zinc-blende GaAs (F-43m), Ga on As's site next to N on As's site, charge 0, spin 1, about Cs symmetry, nucleus: Ga with 3 As at 2.46 to 2.47 Å and 1 Ga at 2.48 Å, 2.48 Å from the atom with the most spin by r2SCAN on HSE06 geometries (remark: the ground state is unsure) → Voronoi atomic spin population ρ 0.074 electrons
the reaction IrCl(CO)3* → Ir(CO)3* + Cl* on Si-terminated IrSi(011) (axes b < a < c) precovered with 3.8 N(CH3)2 per nm², 1.57 nm² cell by r2SCAN+rVV10//rev-vdW-DF2 (remark: the same calculation in rev-vdW-DF2 missed its lab check on clean surfaces' barriers; any barrier to entering the layer is left out) → apparent activation energy relative to the gas-phase reactant -2.84 eV
GaN, P–Li complex (P_N–Li_Ga), charge -2 by r²SCAN → average Bader charge of 3 N atoms 2.4 Å from the defect center -1.65 e, average Bader charge of 3 Ga atoms 2.9 Å from the defect center 1.38 e, average Bader charge of 5 Ga atoms 3.2 Å from the defect center 1.61 e, average Bader charge of 3 Ga atoms 3.7 Å from the defect center 1.60 e, Bader effective charge of an individual N atom at a distance of 3.8 Å from the defect center -1.63 e
gaseous Mn(EtCp)(OH)⁺, quintet, cation of: (ethylcyclopentadienyl)(hydroxo)manganese by ωB97X-D3(BJ) → zero-point energy 4.157 eV